[PBE0-D3(BJ)//ωB97X-D3(BJ)] the gas-phase ion-pair formation e⁻ + Ni(CO)3(OH2) → Ni(CO)3⁻ + H2O⁺ + e⁻ (remark: not checked against measurements): thermochemical reaction threshold ΔE(0 K) = 11.39 eV
[r2SCAN] InGaZnO4 (amorphous), In atom (neighbours O at 2.12, 2.13, 2.16, 2.35 and 2.48 Å; H at 1.88 Å; nearest metal Ga at 3.08 Å; 1.88 Å from the defect) at interstitial H (charge -1; as H on metal; nearest metals In at 1.9 Å, Ga at 2.0 Å, Zn at 2.6 Å, Ga at 3.1 Å and Zn at 3.4 Å) (remark: such values missed their lab check, which had only other elements; a learned potential made the glass; usually not the lowest form at this charge): ¹¹⁵In nuclear quadrupole coupling constant (C_Q) = -121 MHz, asymmetry η_Q of the quadrupole coupling tensor = 0.45
[r2SCAN ΔSCF] silicon (Si), nitrogen–antimony complex (N_i–Sb_Si), charge 0, atom: Sb with 4 Si at 2.54 to 2.78 Å, part of the defect (remark: such values missed their lab check, which had only other elements; one k-point can split like atoms by about 0.3 eV): Sb 3d core-level binding energy shift relative to substitutional Sb on the Si site in charge state +1 = -0.95 eV, initial-state contribution to the Sb 3d core-level shift relative to substitutional Sb on the Si site in charge state +1 = -0.90 eV, final-state relaxation contribution to the Sb 3d BE shift (reference: Sb on the Si sublattice at charge +1) = -0.05 eV
[HSE06 on r2SCAN+rVV10 geometries] t-ZrO2:Li (P42/nmc) with 6.25% Li on the cation sublattice and 4.69% charge-compensating V_O on the O sublattice, zero stress, one Zr30Li2O61 special quasirandom structure (SQS) (remark: not checked against measurements): theoretical E_g (counting any defect levels) = 5.53 eV
[BEEF-vdW on rescaled rev-vdW-DF2 geometries] titanium replacing one molybdenum atom 2.4 Å beneath the silicon-terminated (10-11) face of hexagonal MoSi2 (remark: the same calculation in rev-vdW-DF2 missed its lab check on pure metals): energy to replace one molybdenum atom with titanium using the elemental solids as reservoirs = -0.05 eV, energy change on moving the impurity to this site from an equivalent site 4.6 Å below the surface = 0.20 eV
[PBE0-D3(BJ)//ωB97X-D3(BJ)] gas-phase DEA reaction SiF2ClBr + e⁻ → SiFClBr⁻ + F (remark: not checked against measurements): thermochemical reaction threshold ΔE(0 K) = 3.64 eV
[rev-vdW-DF2] elementary step SiI3N(CH3)2* + * → N(CH3)2* + SiI3* on Si-terminated Mo3Si(110) (remark: this method missed its lab check; an adsorbate has partly split): activation energy from the adsorbed reactant = 0.33 eV
[rev-vdW-DF2] reaction Ru(acac)3* → Ru(CH3C(O)CHC(CH2)O)(acac)2* + H* on Ru(0001) precovered with 5.0 H per nm², 1.59 nm² cell, acac: acetylacetonate (remark: this method missed its lab check on clean surfaces' barriers; the search may have missed a lower arrangement of the layer; any barrier to entering the layer is left out): TS energy vs. gas-phase reactant = -2.82 eV
[r2SCAN+rVV10] tetragonal P42/nmc HfO2 with Y and Ta substituting 6.25% and 6.25% of the cations, respectively, coherent with the (001) plane of the polar phase at -2% biaxial strain, in its own most stable orientation, one SQS supercell (Hf28Y2Ta2O64) (remark: the tetragonal cell is distorted, and is tetragonal only on average): calculated density = 10.244 g/cm^3, effective polar phonon frequency ω_eff = 250 cm^-1
[r2SCAN] N DB with two Si back bonds near the Si3N4/(001) Si interface, 4.1 Å into the amorphous Si3N4 from interface 2, total charge +1, reaction: N-H + H on an anion → bare N + H2 (remark: one path at one site in one model; more than one step, with one saddle converged; the reactants have a lower arrangement; only H's modes are counted; not checked against measurements): change in forward barrier height due to zero-point energy, for hydrogen = -0.250 eV, zero-point correction to the forward migration or reaction barrier for ²H = -0.177 eV, zero-point vibrational energy correction to the reverse activation barrier, ordinary hydrogen (¹H) = -0.060 eV, ZPE(transition state) − ZPE(final state) for deuterium = -0.042 eV, ZPE(final state) − ZPE(initial state), H isotope = -0.190 eV, ΔE_ZPE (reaction, D) = -0.135 eV
[LDA on r2SCAN+rVV10 geometries] freestanding (-111)-oriented monoclinic ZrO2 (P21/c) thin film with a thickness of 6 cation layers, Zr-site Y doping in the outermost metal layer, 2 Y and 1 vacant O site per 44 Å² of film, uncapped (remark: the same calculation in r2SCAN+rVV10 missed its lab check): segregation energy relative to the middle of the film (negative = favorable) = -0.992 eV per Y
[rev-vdW-DF2//r2SCAN+rVV10] H-terminated Si(001)-(2×1) apart from the reaction site, with one subsurface Sn atom directly below the reaction site, reaction Cl* + H* → HCl(g) (recombinative desorption) at neighbouring atoms of two dimers in one row (Si-Cl and Si-H), A = 2.36 nm² per surface cell (remark: not checked against measurements): energy change of reaction, final state = separated products = 3.08 eV, energy of reaction to the adsorbed products (desorption not included) = 2.80 eV, desorption energy of the gas-phase product = 0.28 eV